Formula  Symmetry  Case  Method  Remark  Result
Be$_3$TeSe$_2$(010)  Imm2  -  r2SCAN+rVV10  -  γ$_{surf}$ 0.63 J/m^2
indium telluride (InTe$_3$)  P4/nmm  (102) slab  r2SCAN+rVV10  -  γ$_{surf}$ 0.26 J/m^2
hafnium silicide (Hf$_5$Si$_4$)  P4$_1$2$_1$2  (101) slab  r²SCAN  -  WF 4.47 eV
scandium tungsten oxide (Sc$_2$WO$_6$)  P2/c  -  r²SCAN  -  elastic shear modulus 77 GPa; elastic modulus 204 GPa
Lu2TaAlC2  P63/mmc  -  r²SCAN  -  formation enthalpy -0.61 eV atom⁻¹
TiTaS  P4/nmm  -  r²SCAN  -  formation enthalpy -1.03 eV atom⁻¹
Fe-Rh-Sn compound FeRhSn  F$\bar{4}$3m  -  r²SCAN  -  formation enthalpy -0.15 eV atom⁻¹
Ca$_4$Cd$_2$As$_2$Se$_3$  P$\bar{3}$m1  -  HSE06  -  calculated lowest direct bandgap 2.09 eV
NdBN$_3$H$_3$  P6$_3$/m  -  r²SCAN  4f levels left out  calculated lowest direct bandgap 2.91 eV
RhPtP4  P21/c  -  r²SCAN  -  volumetric mass density 7.56 g/cm^3; formation energy ΔE$_{cp}$ relative to the most competing phases 79 meV/atom; energy of cohesion 4.80 eV atom⁻¹; electronic DOS g(E$_F$) 0.39 per eV per atom
TaSbO$_5$(110)  P2$_1$/c  -  r²SCAN  -  γ$_{surf}$ 1.19 J/m^2
cadmium indium telluride (CdIn$_2$Te$_4$)  P$\bar{4}$2m  -  r2SCAN+rVV10  -  K$_0$ 31 GPa
GdIn23As8Se24  Cm  (001) surface  r2SCAN+rVV10  perhaps lowered by a distortion  γ$_{surf}$ 0.49 J/m^2
CuBe2GaTe4  I-4  -  r2SCAN+rVV10  -  volumetric mass density 5.60 g/cm^3; formation energy ΔE$_{cp}$ relative to the most competing phases 13 meV/atom; energy of cohesion 3.50 eV atom⁻¹
Na$_4$MgAl$_2$GeO$_8$(010)  Pc  -  r²SCAN  -  ionization energy 5.45 eV
Ta14Te7Se19  P1  -  r²SCAN  -  elastic shear modulus 38 GPa; elastic modulus 92 GPa
Hf$_2$GeSb  P6$_3$/mmc  -  r²SCAN  -  magnetization M 0.00 μ_B/atom
V-W-Ni-Pt compound VWNiPt$_3$  Pmmn  -  r²SCAN  -  calculated E$_g$ 0.00 eV
Y$_3$Zr$_7$Pt$_7$Au$_3$Pb$_7$Sn$_3$  R3m  -  r2SCAN+rVV10  -  calculated lowest direct bandgap 0.70 eV
rubidium niobium oxide (Rb$_2$Nb$_5$O$_8$)  P4/mmm  -  r²SCAN  -  formation enthalpy -2.36 eV atom⁻¹
MgFeRh2  Fm-3m  (331) surface  r²SCAN  -  γ$_{surf}$ 2.11 J/m^2
olivine-type Mn$_2$GeTe$_4$  -  -  r2SCAN+rVV10  -  cell volume per atom 28.7 Å³ per atom
ordered Hg$_{0.25}$Zn$_{0.75}$  P6$_3$/mmc  -  r2SCAN+rVV10  -  cell volume per atom 16.8 Å³ per atom
magnesium zinc nickel oxide (Mg$_7$Zn$_3$Ni$_5$O$_{15}$)  P1  -  r2SCANh  -  cell volume per atom 9.2 Å³ per atom
Cu$_2$InAlSeS$_3$  P1  -  r²SCAN  -  magnetization M 0.00 μ_B/atom
NbNi8  I4/mmm  (211) surface  PBEsol  -  γ$_{surf}$ 2.76 J/m^2
Co$_2$SbTe  P$\bar{6}$m2  -  r2SCAN+rVV10  -  cell volume per atom 18.1 Å³ per atom
ZnReO3F3  Pmn21  (100) surface  r2SCAN+rVV10  -  ionization potential (semilocal DFT) 8.82 eV; χ (semilocal DFT) 5.25 eV
Zr6CuSi8S4  Cmcm  -  r²SCAN  -  cell volume per atom 16.7 Å³ per atom
Ba4Sb2O  P4/nmm  -  r²SCAN  -  elastic shear modulus 21 GPa; elastic modulus 53 GPa
hafnium titanium osmium oxide (Hf$_{24}$Ti$_7$OsO$_{64}$)  Cm  -  r²SCAN  the magnetic order is undecided  maximum magnetic moment on an individual atom 0.93 μB; μ$_{0M}$ 0.02 T
Ac2AsP  P63/mmc  -  r2SCAN+rVV10  -  elastic shear modulus 38 GPa; elastic modulus 96 GPa